Simulation summary

Within DFT (PBEsol), AlGaPAs [#160] (1 + 1 superlattice) (remark: doubtful) is found to have a static dielectric constant of 12.4.